At the r²SCAN level, AlNiPt2 in P4/mmm (remark: doubtful: the cell and its end members may not have kept one structure) shows an excess enthalpy over a mechanical mixture of P4/mmm NiPt and P4/mmm AlPt of -151.6 meV per atom.
At the r²SCAN level, Al3NiPt4 in I4/mmm (remark: doubtful: the cell and its end members may not have kept one structure) shows an excess enthalpy over a mechanical mixture of P4/mmm NiPt and P4/mmm AlPt of -96.88 meV per atom.